First-principles data

r2SCAN meta-GGA predicts that NbCo3 (R-3m) has a mean Bader basin volume (Nb) of 12.2 Å³ and a mean Bader basin volume (Co) of 11.8 Å³.
r2SCAN meta-GGA predicts that PrPS (Pnma, No. 62) has a mean Bader basin volume (Pr) of 19.1 Å³, a mean Bader basin volume (P) of 22.7 Å³ and a mean Bader basin volume (S) of 26.2 Å³.
r2SCAN meta-GGA gives SrSnO3 (P2_1/c, No. 14) a mean Bader basin volume (Sr) of 16.8 Å³, a mean Bader basin volume (Sn) of 10.3 Å³ and a mean Bader basin volume (O) of 14.2 Å³.
r²SCAN+rVV10 gives C2H2Cs2N10 (P212121) a mean Bader basin volume (Cs) of 35.7 Å³, a mean Bader basin volume (C) of 5.5 Å³, a mean Bader basin volume (N) of 13.6 Å³ and a mean Bader basin volume (H) of 2.9 Å³.
r2SCAN meta-GGA predicts that G-phase Ti6Co7Al16 has a mean Bader basin volume (Ti) of 12.2 Å³, a mean Bader basin volume (Co) of 27.0 Å³ and a mean Bader basin volume (Al) of 8.5 Å³.
r2SCAN meta-GGA predicts that KInS2 (R-3m, No. 166) has a mean Bader basin volume (K) of 20.7 Å³, a mean Bader basin volume (In) of 15.5 Å³ and a mean Bader basin volume (S) of 29.9 Å³.
r2SCAN meta-GGA predicts that Ag6SeS2 (C2/m, No. 12) has a mean Bader basin volume (Ag) of 21.2 Å³, a mean Bader basin volume (Se) of 27.8 Å³ and a mean Bader basin volume (S) of 26.5 Å³.
r²SCAN+U gives Bi2ZnNiO6 (P2_1/c, No. 14) a mean Bader basin volume (Bi) of 15.1 Å³, a mean Bader basin volume (Zn) of 8.8 Å³, a mean Bader basin volume (Ni) of 8.5 Å³ and a mean Bader basin volume (O) of 11.9 Å³.